Computed values

We ran GGA-PBEsol on WHfO₅ (Amm2, #38) (lattice parameters set to TiWO₅ values) (remark: doubtful) and found that its density of states N(E) averaged over approximately EF ± 0.2 eV is 0.079 states/eV per atom.